{"compound": "diamond (C)", "system": "point defect Ag_C, charge +1, spin 1, about C3v symmetry, nucleus: C with 3 C at 1.50 Å and 1 Ag at 1.90 Å, 3.03 Å from the atom with the most spin", "method": "HSE", "smallest-magnitude principal value of the ¹³C hyperfine tensor [MHz]": -1.11, "intermediate-magnitude principal value of the ¹³C hyperfine tensor [MHz]": -1.11, "largest-magnitude principal value of the ¹³C hyperfine tensor [MHz]": -15.2, "core-polarization contribution to the ¹³C isotropic hyperfine coupling constant [MHz]": 5.34}
{"compound": "4H-SiC", "space_group": "P63mc, no. 186", "system": "point defect Si_i, 4H polytype, charge +1, spin 1/2, about C1 symmetry, nucleus: C with 5 Si at 1.84 to 2.05 Å, 2.02 Å from the atom with the most spin", "method": "HSE", "remark": "this charge is never the stable one; probably depends on the cell's size; sensitive to the k-mesh", "smallest-magnitude principal value of the ¹³C hyperfine tensor [MHz]": 63.6, "intermediate-magnitude principal value of the ¹³C hyperfine tensor [MHz]": 65.4, "largest-magnitude principal value of the ¹³C hyperfine tensor [MHz]": 66.8, "core-polarization contribution to the ¹³C isotropic hyperfine coupling constant [MHz]": 2.60}